CaI2 (Pnma) by HSE → mean atomic volume 43.4 Å³/atom
CaO<sub>2</sub> (calcium peroxide) (I4/mmm), at 12 GPa by r²SCAN → mean atomic volume 10.8 Å³/atom
PtNiCu2Al6 (P3m1), +1% biaxial strain in the (0001) plane by GGA-PBEsol → mean atomic volume 15.0 Å³/atom
MgCuSb<sub>2</sub> (P4/nmm) by r²SCAN → mean atomic volume 21.8 Å³/atom
Sc8AsP5Se2 (Immm) by HSE → mean atomic volume 19.2 Å³/atom
BaSrRhH<sub>5</sub> (Imm2) by SevenNet-l3i5 (machine-learned potential) → mean atomic volume 15.2 Å³/atom
W<sub>6</sub>Mo<sub>3</sub>Cr<sub>3</sub>C<sub>7</sub>N<sub>5</sub> (P1) by r²SCAN → mean atomic volume 9.8 Å³/atom
V2Cr2Al5 (Immm), +1% biaxial strain in the (001) plane by rVV10 → mean atomic volume 14.3 Å³/atom